Simulation summary

[RPBE on r2SCAN geometries] ScAl (space group Pm-3m, cubic), Cd dissolved, rich limits from the elemental reference phases or the onset of spontaneous vacancy formation, neglecting secondary compound phases (remark: the same calculation in r2SCAN missed its lab check; this route is in doubt): equilibrium activation energy for diffusion by the Sc vacancy mechanism, relative to its most stable site (Sc-rich limit) = 3.91 eV, activation energy for Al-vacancy-mediated diffusion at equilibrium under Sc-rich conditions, referenced to the most stable site = 2.80 eV, activation energy for Sc-vacancy-mediated diffusion at equilibrium under Al-rich conditions, referenced to the most stable site = 1.36 eV, equilibrium activation energy for diffusion by the Al vacancy mechanism, relative to its most stable site (Al-rich limit) = 3.72 eV